First-principles data

Mn5Te8 (space group P-3m1) | r2SCAN+rVV10 | magnetic moment 1.46 μ_B/atom